First-principles data

| formula | space group | functional | absorption of a small sphere in water (400 to 700 nm) [μm²/μm³] | absorption of a small sphere in water (700 to 1350 nm) [μm²/μm³] |
|---|---|---|---|---|
| NiIr<sub>5</sub>Ga<sub>4</sub> | No. 123 | r²SCAN | 13 | 4.6 |